Computed values

When chabazite-type SiO2 at 1 bar and 300 K is calculated with PBE-D3(BJ), the framework energy above the quartz analogue is 14.2 kJ/mol per T.